Crystal & System & Functional & Remark & (0/-) charge transition level below the CBM [eV] & (0/-) charge transition level above the VBM [eV] \\
\hline
interstitial O in amorphous InGaZnO4 of low density (4.75 g/cm³) & at a site where it rests at charge 0 as a peroxide ion, with O bonded to Ga at 1.90 Å, In at 2.28 Å, and O bonded to Zn at 2.15 Å, In at 2.25 Å, In at 2.26 Å & r²SCAN & a learned potential made the glass; not checked against measurements, and a related check on crystals missed; a single hole may be bound too weakly; one site in one model & 0.80 & 0.70 \\